According to DFT-r2SCAN, Al_i in amorphous TiB2 (largest interstitial voids as initial sites, relaxed, arithmetic mean over sites) (remark: not checked against measurements; a learned potential made the glass; the glass settled further at some sites) has a solution energy referenced to bulk Al of -0.09 eV.
At the r2SCAN+rVV10 on r2SCAN geometries level, an extra K atom in organosilicate glass (SiCOH) with two methyl groups to three Si (charge +1, Fermi level at mid-gap, mean over cells' lowest sites) (remark: not checked against measurements; the glass is a bond-switching model) shows a solution energy referenced to bulk K of -2.19 eV and a solution energy relative to a free potassium atom of -3.11 eV.
According to DFT-r2SCAN, vacancy-trapped oxygen in Ag [Fm-3m, #225] (vacancy creation plus O insertion from an O2 gas reservoir, O–Ag coordination number 4) (remark: not checked against measurements) has a solution energy without ZPE correction of 0.47 eV and an E_sol (with ZPE) of 0.46 eV.
According to PBEsol on rescaled r2SCAN geometries, the bound B–vacancy pair, with the vacancy on the Ta site, in TaN [P-6m2, #187] (2 N around B, vacancy creation plus B insertion, α-boron and elemental Ta reservoirs) (remark: not checked against measurements) has a solution energy without ZPE correction of 5.05 eV.
According to DFT-r2SCAN, Na_Ti in Ti5Si3 [P6_3/mcm, #193] (lowest-energy inequivalent site) (remark: not checked against measurements) has a heat of solution of sodium (references: bulk Na and bulk Ti) of 2.92 eV.
At the r2SCAN+rVV10 level, one He atom in amorphous SiO2 of ordinary density, built by bond switching (at one cell's lowest site, centred 2.93 Å from the nearest atom of the undisturbed glass, closest contact He to O 2.94 Å) (remark: not checked against measurements; the glass is a bond-switching model) shows a binding energy of the dissolved species in the host (free gas as zero, negative if bound) of -0.04 eV and a solution-energy zero-point correction ΔE_ZPE of 0.02 eV.
According to DD-PBE0 on r2SCAN geometries, an extra Ru atom in amorphous MgSiO3 (charge +4, Fermi level at mid-gap, mean over cells' lowest sites) (remark: not checked against measurements; a learned potential made the glass) has a solution energy relative to a free ruthenium atom of 0.57 eV.
According to rev-vdW-DF2 on r2SCAN+rVV10 geometries, one Cl2 molecule in silicon oxycarbide (amorphous, 9 at% C, 0 at% H, model formula Si42C10O64) (lowest-energy site in one cell, centered 3.08 Å from the nearest atom of the pristine glass, shortest contact Cl–O 2.71 Å) (remark: not checked against measurements; the glass is a bond-switching model; for the intact gas, which may also react with the glass) has a binding energy of the dissolved species in the host (free gas as zero, negative if bound) of -0.63 eV.
At the optB86b-vdW on r2SCAN geometries level, Pt on Ti's site in TiSi2 [Fddd] (rich limits set by the pure elements or spontaneous vacancies, ignoring other compounds) (remark: not checked against measurements) shows an E_sol(Pt), Ti-rich, μ_Pt = E_bulk(Pt) of 1.24 eV and an E_sol(Pt), Si-rich, μ_Pt = E_bulk(Pt) of -0.41 eV.
According to RPBE on r2SCAN geometries, Ru_Ni in NiSi [Pnma, #62] (remark: not checked against measurements) has a heat of solution of ruthenium (references: bulk Ru and bulk Ni) of -0.18 eV.
At the rev-vdW-DF2 on r2SCAN+rVV10 geometries level, one CH4 molecule in porous organosilica glass (SiCOH) with Me/Si = 2/3 (simulation cell: Si27C18O45H54) (at one cell's lowest site, centred 2.9 Å from the nearest atom of the undisturbed glass, closest contacts H to H 2.53 Å and H to H 2.57 Å) (remark: not checked against measurements; the glass is a bond-switching model) shows a binding energy of the dissolved species in the host (free gas as zero, negative if bound) of -0.26 eV.
At the PBEsol on r2SCAN geometries level, Ru_N in Mo2N [I4_1/amd, #141] (chemical potentials bounded by the elemental phases or spontaneous vacancy formation, competing compounds not considered) (remark: not checked against measurements; the host's order may not be its lowest; the perfect host can distort, which makes this less sure) shows an E_sol(Ru), Mo-rich, μ_Ru = E_bulk(Ru) of 6.05 eV and an E_sol(Ru), N-rich, μ_Ru = E_bulk(Ru) of 6.64 eV.
At the optB86b-vdW on r2SCAN geometries level, Mn_Ti in Ti [P6_3/mmc, #194] (remark: not checked against measurements) shows a solution energy of Mn relative to bulk Mn of 0.38 eV.
According to DFT-r2SCAN, vacancy-trapped helium in Ir [Fm-3m, #225] (12-fold Ir-coordinated He, vacancy E_f included, He chemical potential set by He gas) (remark: not checked against measurements) has a solution energy without ZPE correction of 3.20 eV and an E_sol (with ZPE) of 3.30 eV.
At the optB86b-vdW on r2SCAN geometries level, Ru_i in Ta [P4_2/mnm, #136] (remark: not checked against measurements) shows a solution energy of Ru relative to bulk Ru of 2.04 eV.
According to PBE0-D3(BJ) on r2SCAN+rVV10 geometries, one Ar atom in a-SiCN:H (21 at.% H, Si46N32C26H28) (lowest-energy site in one cell, centered 2.22 Å from the nearest atom of the pristine glass, shortest contact Ar–H 2.26 Å) (remark: not checked against measurements; the glass is a bond-switching model) has a binding energy of the dissolved species in the host (free gas as zero, negative if bound) of 0.11 eV.
At the r2SCAN on r2SCAN+rVV10 geometries level, one H2O molecule in glassy Al3O3N (lowest-energy site in one cell, centered 2.27 Å from the nearest atom of the pristine glass, shortest contact H–O 1.58 Å) (remark: not checked against measurements; a learned potential made the glass; for the intact gas, which may also react with the glass) shows a binding energy of the dissolved species in the host (free gas as zero, negative if bound) of -0.45 eV.
According to RPBE on rescaled r2SCAN geometries, the bound I–vacancy pair, with the vacancy on the Al site, in CuAl2 [I4/mcm, #140] (I adjacent to 4 Cu and 11 Al, including the cost of creating the vacancy, HI as I source with H2 as by-product, elemental reservoir for the removed Al) (remark: not checked against measurements) has a solution energy without ZPE correction of 2.55 eV and a zero-point-corrected dissolution energy (zero-point term from r²SCAN) of 2.56 eV.
According to RPBE on r2SCAN geometries, W_i in NbN [P-6m2, #187] (remark: not checked against measurements) has a solution energy of W relative to bulk W of 11.47 eV.
At the PBEsol on r2SCAN geometries level, an extra Al atom in amorphous SiO2 of ordinary density, built by bond switching (charge 0, mean over cells' lowest sites) (remark: not checked against measurements; the glass is a bond-switching model) shows a solution energy referenced to bulk Al of 2.00 eV and a solution energy relative to a free aluminum atom of -1.81 eV.
At the PBEsol on rescaled r2SCAN geometries level, the bound C–vacancy pair, with the vacancy on the Si site, in Ni3Si [Pm-3m, #221] (C uptake from CH4 with H2 evolution, at a site bordered by 4 Ni, counting the cost of creating the vacancy by moving one Si to its elemental phase) (remark: not checked against measurements) shows a solution energy without ZPE correction of 5.95 eV and a zero-point-corrected dissolution energy (zero-point term from r²SCAN) of 5.39 eV.
According to r2SCAN+rVV10 on r2SCAN geometries, a-SiOₓ with x = 1.75 and one extra Cu atom (for q = 0, averaged over cells with only the lowest-energy site of each counted) (remark: not checked against measurements; the glass is a bond-switching model) has a solution energy referenced to bulk Cu of 3.17 eV and a solution energy relative to a free copper atom of -0.97 eV.
According to RPBE on r2SCAN geometries, Li_Al in Al3Sc [Pm-3m, #221] (remark: not checked against measurements) has a heat of solution of lithium (references: bulk Li and bulk Al) of 0.22 eV.
At the RPBE on r2SCAN geometries level, Zn_i in amorphous TaC (largest interstitial voids as initial sites, relaxed, arithmetic mean over sites) (remark: not checked against measurements; a learned potential made the glass; the glass settled further at some sites) shows a solution energy referenced to bulk Zn of 0.38 eV.
At the r2SCAN+rVV10 on rescaled r2SCAN geometries level, the bound B–vacancy pair, with the vacancy on the Si site, in RhSi [Pnma, #62] (6 Rh and 2 Si around B, counting Si vacancy formation relative to pure Si, B chemical potential set by its α-rhombohedral phase) (remark: not checked against measurements) shows a solution energy without ZPE correction of 2.04 eV.
At the r2SCAN+rVV10 on rescaled r2SCAN geometries level, interstitial Cl in Ta2N [P-31m] (most stable site, Cl taken from Cl2 gas) (remark: not checked against measurements; the lowest interstitial has a host atom off its site, which may take a high barrier to reach) shows a solution energy without ZPE correction of 5.15 eV and a zero-point-corrected dissolution energy (zero-point term from r²SCAN) of 5.20 eV.
At the PBE0-D3(BJ) on r2SCAN+rVV10 geometries level, one H2O molecule in a-SiOCN (11 at.% H, Si40O40N18C10H14 supercell) (lowest-energy site in one cell, centered 2.18 Å from the nearest atom of the pristine glass, shortest contact O–H 2.04 Å) (remark: not checked against measurements; the glass is a bond-switching model; for the intact gas, which may also react with the glass) shows a binding energy of the dissolved species in the host (free gas as zero, negative if bound) of -0.65 eV.
At the optB86b-vdW on r2SCAN geometries level, Ru_N in HfN [Fm-3m, #225] (remark: not checked against measurements) shows a Ru impurity formation energy, referenced to bulk Ru and N2 of 7.47 eV.
At the RPBE on rescaled r2SCAN geometries level, vacancy-trapped chlorine in Pt [Fm-3m, #225] (vacancy creation plus Cl insertion from a Cl2 gas reservoir, Cl–Pt coordination number 9) (remark: not checked against measurements; run without spin, though r2SCAN would give the crystal moments) shows a solution energy without ZPE correction of 2.84 eV and a zero-point-corrected dissolution energy (zero-point term from r²SCAN) of 2.86 eV.
According to r2SCAN+rVV10, one CO molecule in amorphous SiO2 with one OH group per six Si atoms (Si36O75H6 model) (lowest-energy site in one cell, centered 3.27 Å from the nearest atom of the pristine glass, shortest contact C–O 3.13 Å) (remark: not checked against measurements; the glass is a bond-switching model) has a binding energy of the dissolved species in the host (free gas as zero, negative if bound) of -0.36 eV and a solution-energy zero-point correction ΔE_ZPE of 0.03 eV.
At the PBEsol on r2SCAN geometries level, an extra Mo atom in organosilicate glass (SiCOH) with one methyl group to three Si (for q = 0, averaged over cells with only the lowest-energy site of each counted) (remark: not checked against measurements; the glass is a bond-switching model) shows a solution energy referenced to bulk Mo of 5.88 eV and a solution energy relative to a free molybdenum atom of -1.24 eV.
At the DFT-r2SCAN level, H trapped at a vacancy in Rh [Fm-3m] (H next to 3 Rh, including the vacancy's formation, H taken from H2 gas) (remark: not checked against measurements) shows a solution energy without ZPE correction of 1.59 eV and an E_sol (with ZPE) of 1.63 eV.